Simulation summary

With transition-state theory on rev-vdW-DF2//r²SCAN+rVV10, we obtain for the reaction HfCl4 → HfCl3* + Cl* at a full inhibitor layer of tris(dimethylamino)(methyl)silane (bound by SiMe(NMe2)3 → SiC5H15N2* + C2H6N*; 1.3 per nm²) on bare tungsten(110) (in-plane cell area 1.48 nm², pressure of the gas 10 Pa) (remark: not checked against measurements; a higher saddle may lie on the way; a product has no bond to the surface, and might desorb; from a constrained structure, not a true saddle; other bonds change too; the inhibitors move aside, over an unknown barrier; the top may be a constrained point on the way into the layer; with estimated vibrations) a log10 of the reverse rate constant in s⁻¹ (250 °C) of -3.4.